Calculated properties

PET-OMAD-S (machine-learned potential) gives ordered AlP₀.₂As₀.₈ [R-3m] a formation energy of -0.3 eV per atom.
r2SCAN gives Ta2Re [I4/mmm] (on the lattice of Ta2Cr) a Debye temperature (elastic) of 378.7 K.